Simulation summary

crystal	space group	method	result
BaCaNH	P4/nmm	r²SCAN	D$_{calc}$ 3.91 g/cm^3; energy relative to competing phases 229 meV/atom; E$_{coh}$ 3.40 eV per atom
BaTcTeO$_6$	P2/c	r²SCAN	D$_{calc}$ 5.41 g/cm^3; energy relative to competing phases 82 meV/atom; E$_{coh}$ 4.88 eV per atom
Li$_2$CuScO$_4$	I$\bar{4}$m2	r²SCAN	net spin moment 0.00 μB per atom
HfCo$_3$B	Pm$\bar{3}$m	r²SCAN	B$_0$ 205 GPa